Simulation summary

r²SCAN run on CuAu-I ordered InGaAs₂, Te incorporated on the As sublattice, q = +1, mostly random alloy modeled by alternating In/Ga (001) layers (remark: such values missed their lab check, which had only other elements; one k-point can split like atoms by about 0.3 eV) finished: initial-state Ga 2p core-level shift (CLS) in binding energy vs. pristine bulk, mean over 2 atoms 2.7 Å from the defect centre = 0.43 eV, initial-state In 3d core-level binding energy shift relative to the pristine crystal for an atom 2.8 Å from the defect center = 0.43 eV, initial-state In 3d core-level binding energy shift relative to the pristine crystal for an atom 2.9 Å from the defect center = 0.43 eV
r²SCAN run on N-for-O substitution in the amorphous HfO₂ layer of an Ru(0001)-electrode stack, interface 1, a-HfO₂ side, 4.9 Å from the electrode's surface plane, site bonded to 3 Hf, 10.5×10¹³ /cm² (remark: one site in one model) finished: charge state at the electrode Fermi level = -1 e, number of electrons transferred from the defect to the electrode (Bader) = -0.39, net Bader charge of the N atom = -1.70 e, N–Hf bond length, the shortest bond of the N atom = 2.020 angstrom
rev-vdW-DF2 run on O₂(ads) → 2 O(ads) on the Ir(211) surface with a preadsorbed MeCp coverage of 1.6 nm⁻², 1.82 nm² surface supercell (remark: this method missed its lab check on clean surfaces' barriers; an adsorbed state may be short-lived; no saddle was found on the path) finished: maximum energy along the proposed reaction path, relative to the adsorbed reactant = 0.00 eV
HISS run on MgO, Mn incorporated on the Mg sublattice, total spin moment of 4 μB in the +1 charge state and 5 μB in the 0 charge state (remark: such values missed their lab check) finished: vertical PL energy, conduction band electron captured by the defect at q = +1 = 2.81 eV, vertical photoionization energy for electron emission from charge state 0 = 6.53 eV, vertical emission energy for recombination of a valence band hole with the defect in charge state 0 = 1.28 eV, vertical valence-band-to-defect transition energy, initial charge +1 = 5.00 eV
transition-state theory on r²SCAN+rVV10 run on amorphous Si₃N₄ surface with 4.3 F/nm² and 4.3 NH/nm², etch step (*N)2(*NH)SiF + HF(g) → (*N)(*NH)SiF2 + *NH (HF breaking the Si-N back bond (to *N)), site: Si, initial bonds: F 1.59 Å, N 1.69 Å, N 1.80 Å, N 1.84 Å, bond broken: 1.80 Å, cell area: 1.16 nm² (remark: this method missed its lab check on barriers; its edge-sharing tetrahedra may be unusually reactive; one patch of a glass that a learned potential made; one site of one small amorphous model; the surface is metastable, as it has a lower form) finished: base-10 logarithm of the reaction rate in s⁻¹ per unoccupied site, starting from the gaseous reactant at 1 Torr and 25 °C = -8.8, base-10 logarithm of the reaction rate in s⁻¹ per unoccupied site, starting from the gaseous reactant at 1 Torr and 250 °C = -4.2, base-10 logarithm of the reaction rate in s⁻¹ per unoccupied site, starting from the gaseous reactant at 1 Torr and 600 °C = -1.6, log10 of the rate constant in s⁻¹ for passage from the adsorbed state through the TS at 25 °C = -6.9, log10 of the rate constant in s⁻¹ for passage from the adsorbed state through the TS at 250 °C = 1.1, log10 of the rate constant in s⁻¹ for passage from the adsorbed state through the TS at 600 °C = 5.3
transition-state theory on HSE06-D3(BJ)//r²SCAN+rVV10 run on amorphous SiO₂ with 4.1×10¹⁴ F atoms/cm², ligand transfer F* + Ga(CH3)3 → CH3* + GaF(CH3)2, which hands CH3 to a top Si atom (originally bonded to 3 O and 1 F), surface unit cell of 1.45 nm² (remark: r2SCAN+rVV10 missed its lab check on barriers; one patch of a glass that a learned potential made; the surface is metastable, as it has a lower form) finished: log10 of the rate per vacant site in s⁻¹ for barrier crossing from the gas phase, 1 Torr and 150 °C = -11.4, log10 of the rate per vacant site in s⁻¹ for barrier crossing from the gas phase, 1 Torr and 250 °C = -9.4, log10 of the rate per vacant site in s⁻¹ for barrier crossing from the gas phase, 1 Torr and 350 °C = -8.1, lg(k/s⁻¹) at 150 °C, reactant already adsorbed = -6.8, lg(k/s⁻¹) at 250 °C, reactant already adsorbed = -3.6, lg(k/s⁻¹) at 350 °C, reactant already adsorbed = -1.3
HISS run on vacancy on a W site near the interface of amorphous HfO₂ on monolayer WSe₂, 3.2 Å into monolayer WSe₂ from interface 1, site bonded to 6 Se (remark: one site in one model; the carrier is trapped on other atoms nearby; the same calculation in HSE06 missed its lab check) finished: thermodynamic charge transition level ε(-1/-2) relative to the valence band maximum of monolayer WSe₂ = 0.79 eV
HSE run on interface-adjacent O vacancy for o-HfO₂(100) on a-SiO₂, 0.7 Å into the orthorhombic HfO2 from interface 1, at a site bonded to 2 Hf, Fermi level at the VBM of orthorhombic HfO2, against O2 molecules (remark: one site in one model; not checked against measurements) finished: defect formation energy in charge state +1 = 1.64 eV, defect formation energy in charge state 0 = 6.53 eV
r²SCAN+rVV10 run on hydroxyl-covered monoclinic HfO₂(001) with a bridging OH density of 7.6 × 10¹⁴ cm⁻², C atom (bonded to H, O and 2 C) of intact adsorbed iPrOH, adsorbate coverage of 0.95 per nm² finished: C–H bond length = 1.09 angstrom, C–O bond length = 1.46 angstrom, bonded C–C distance = 1.51 angstrom, height above the topmost non-hydrogen atom of the adsorbate-free surface = 2.2 angstrom
ωB97M-V/SMD//B3LYP-D4 run on cleavage of the Zn–O bond in the Zn(OH)(H₂O)₂–OSn(OH)₃ cluster (a model of In, Ga, Zn or Sn oxide, e.g. IGZO or ITO) by aqueous OH⁻, 3 additional explicit water molecules, 1 M etchant, hydrolysis (remark: this method missed its lab check; includes the metal's uptake of water; the metal may hold too few waters; forms with a further bridge, which can be much lower, were left out) finished: electronic energy of the transition state relative to the separated reactants (Zn-O forms and Zn-O breaks) = -163.0 kJ/mol, electronic energy of the product complex relative to the isolated reactants = -186.4 kJ/mol
r²SCAN+rVV10 run on S/Rh(100) with 0.9 S atoms nm⁻² adsorbed on the originally clean surface, surface unit cell of 1.15 nm² (remark: from a provisional projection; its electronic state is in doubt) finished: back-bond strength as mean ICOHP before modification, Rh–Rh bonds that stay intact at surface Rh bonding to 1 added S = -1.33 eV, avg. ICOHP (Rh–Rh back bonds, intact), after modification, surface Rh bound to 1 added S = -1.19 eV
r²SCAN+rVV10//rev-vdW-DF2 run on TiI₄* + Si* → SiI* + TiI₃* on Ti₅Si₃(0001) (mixed Si/Ti termination) (remark: the same calculation in rev-vdW-DF2 missed its lab check; run without spin, with rev-vdW-DF2's change with spin added; the program warned about an electronic state; only an estimate, as no saddle converged) finished: barrier height from the separately adsorbed reactants = 0.61 eV